{"formula": "Sr2ZnZrS5", "sg": "Cmc2_1, No. 36", "xc": "HSE06 with spin–orbit coupling", "undoped Seebeck coefficient with scattering by density of states (900 K) [μV/K]": -643}
{"formula": "Li8SiO6", "sg": "P6_3cm, No. 185", "xc": "DFT-r2SCAN", "remark": "signs depend on the cell's orientation", "electrons' part of the Pockels coefficient (r33) [pm/V]": 0.44, "electrons' part of the Pockels coefficient (r13) [pm/V]": -0.20, "electrons' part of the Pockels coefficient (r51) [pm/V]": -0.20}
{"formula": "Cd2SeS", "sg": "P3m1, No. 156", "xc": "r2SCAN+rVV10 and r2SCAN", "strongest infrared line [cm-1]": 233, "strongest infrared line's intensity [km/mol]": 344, "total infrared intensity [km/mol]": 883, "highest polar longitudinal frequency [cm-1]": 293}
{"formula": "betaII-Li2ZnSiO4", "xc": "DFT-r2SCAN", "elastic constant (C44) [GPa]": 45.6, "elastic constant (C55) [GPa]": 50.2, "elastic constant (C66) [GPa]": 45.1}
{"formula": "Sb2Te5", "sg": "C2/m", "xc": "r2SCAN with spin–orbit coupling", "remark": "The undoped crystal's own electrons and holes change the coefficient by 10 μV/K or more up to 10¹⁹ per cm³ at 600 K and up to 10¹⁹ at 900 K, and the second set's often at heavier doping and lower temperature too. Those values, of which some even have their sign reversed, hang on the gap, and on giving electrons and holes the same relaxation time. r2SCAN usually makes a gap too narrow. HSE06 gives these bands a gap of 0.49 eV", "undoped conductivity over relaxation time (best conducting, 300 K) [×10¹⁸ per Ω m s]": 0.0086, "undoped conductivity over relaxation time (best conducting, 600 K) [×10¹⁸ per Ω m s]": 0.47, "undoped conductivity over relaxation time (best conducting, 900 K) [×10¹⁸ per Ω m s]": 2.3, "undoped conductivity over relaxation time (second, 300 K) [×10¹⁸ per Ω m s]": 0.0065, "undoped conductivity over relaxation time (second, 600 K) [×10¹⁸ per Ω m s]": 0.31, "undoped conductivity over relaxation time (second, 900 K) [×10¹⁸ per Ω m s]": 1.4}
{"formula": "RbZn2(BO3)Cl2", "sg": "R32", "xc": "DFT-r2SCAN", "remark": "signs depend on the cell's orientation", "second-harmonic coefficient (d11) [pm/V]": -0.61}
{"formula": "Ag2SiSe3", "sg": "Cc, No. 9", "xc": "r2SCAN+rVV10 and r2SCAN", "remark": "signs depend on the cell's orientation", "piezoelectric stress coefficient (e11) [C/m²]": 0.01, "piezoelectric stress coefficient (e12) [C/m²]": 0.19, "piezoelectric stress coefficient (e13) [C/m²]": 0.18, "piezoelectric stress coefficient (e15) [C/m²]": -0.06, "piezoelectric stress coefficient (e24) [C/m²]": -0.14, "piezoelectric stress coefficient (e26) [C/m²]": 0.05}
{"formula": "In2Se2S", "sg": "I4_1md, No. 109", "xc": "r2SCAN and r2SCAN+rVV10", "remark": "signs depend on the cell's orientation", "ions' part of the Pockels coefficient (r33) [pm/V]": -0.67, "ions' part of the Pockels coefficient (r13) [pm/V]": 0.07, "ions' part of the Pockels coefficient (r51) [pm/V]": -0.97}